Simulation summary

## WGe2(101) slab (space group I4/mmm, #139), 6.1 Å film
HSEsol results
remark: doubtful: it includes the strain energy of another functional's geometry
surface energy per unit area: 2.08 J m⁻²

## K4NaAt5(11-20) slab (space group R-3m, #166), 10.0 Å film
mBEEF results
remark: doubtful: it includes the strain energy of another functional's geometry
surface energy per unit area: 0.19 J m⁻²

## Ta3NbV(010) slab (space group C2/m, #12), 9.1 Å film
SevenNet-0 (machine-learned potential) results
surface energy per unit area: 2.43 J m⁻²

## PuOF(100) slab (space group P4/nmm, #129), 9.8 Å film
r2SCAN meta-GGA results
remark: doubtful: it includes the strain energy of another functional's geometry
surface energy per unit area: 0.75 J m⁻²

## Ge3C2(110) slab (space group Imm2, #44), 8.1 Å film
DFT-LDA results
remark: doubtful: it includes the strain energy of another functional's geometry
surface energy per unit area: 1.94 J m⁻²

## Co3Cu2Al2 (space group R3m), (11-20) surface, 6.5 Å film
N12 results
remark: doubtful: it includes the strain energy of another functional's geometry
surface energy per unit area: 1.78 J m⁻²

## Ga3NAsSb(100) slab (space group Imm2, #44), 7.5 Å film
r2SCAN meta-GGA results
surface energy per unit area: 0.38 J m⁻²

## Ca2Mg3Au2Ga(010) slab (space group Cm, #8), 4.4 Å film
SOGGA results
remark: doubtful: it includes the strain energy of another functional's geometry
surface energy per unit area: 0.96 J m⁻²

## Rb2KAt3(11-20) slab (space group P-3m1, #164), 10.4 Å film
HSE06 hybrid DFT results
surface energy per unit area: 0.15 J m⁻²

## Ga3Al2P2Sb3(010) slab (space group Cm, #8), 8.3 Å film
DFT (PBEsol) results
surface energy per unit area: 0.64 J m⁻²

## Fe3CoPt4(110) slab (space group P4/mmm, #123), 9.5 Å film
WC results
remark: doubtful: it includes the strain energy of another functional's geometry
surface energy per unit area: 2.71 J m⁻²

## RbFeO6I(11-20) slab (space group P312, #149), 10.1 Å film
r2SCAN+rVV10 results
remark: doubtful: it includes the strain energy of another functional's geometry
surface energy per unit area: 0.98 J m⁻²

## InAl2NP2 (space group Imm2), (100) surface, 5.6 Å film
r2SCAN+D4 results
surface energy per unit area: 1.21 J m⁻²

## Pt2Cu(0001) slab (space group P6_3/mmc, #194), 19.7 Å film
PET-OMat-S (machine-learned potential) results
surface energy per unit area: 0.97 J m⁻²

## CdZn2O3(010) slab (space group Cc, #9), 5.0 Å film
SevenNet-0 (machine-learned potential) results
surface energy per unit area: 0.78 J m⁻²

## HfPdCu(110) slab (space group P4/mmm, #123), 9.5 Å film
r2SCAN meta-GGA results
surface energy per unit area: 1.70 J m⁻²

## PtNiCu3(010) slab (space group Imm2, #44), 5.3 Å film
DFT (PBEsol) results
surface energy per unit area: 2.10 J m⁻²

## Ti2Al3(110) slab (space group P4/m, #83), 13.3 Å film
HSE06 hybrid DFT results
remark: doubtful: it includes the strain energy of another functional's geometry
surface energy per unit area: 2.42 J m⁻²

## LuAgTe2(11-20) slab (space group P-3m1, #164), 10.6 Å film
HSE06 hybrid DFT results
surface energy per unit area: 0.50 J m⁻²

## MgRuNiAl(110) slab (space group F-43m, #216), 12.6 Å film
HSE06 hybrid DFT results
remark: doubtful: it includes the strain energy of another functional's geometry
surface energy per unit area: 1.99 J m⁻²

## FeCoNi3(110) slab (space group I4mm, #107), 6.9 Å film
r2SCAN+rVV10 results
surface energy per unit area: 2.82 J m⁻²

## W2RuNi2Si4(11-20) slab (space group P3m1, #156), 5.9 Å film
HSE06 hybrid DFT results
remark: doubtful: it includes the strain energy of another functional's geometry
surface energy per unit area: 2.04 J m⁻²

## Pt2Ni3Al5(110) slab (space group P4/mmm, #123), 8.3 Å film
HISS results
remark: doubtful: it includes the strain energy of another functional's geometry
surface energy per unit area: 1.52 J m⁻²

## La2NiTiO6(010) slab (space group P2_1/c, #14), 8.3 Å film
WC results
remark: doubtful: it includes the strain energy of another functional's geometry
surface energy per unit area: 1.33 J m⁻²